At the DFT (r2SCAN) level, Ga2 O6 Sn1 Zn1 (R3, no. 146) shows a net magnetization of 0.00 Bohr magnetons per atom.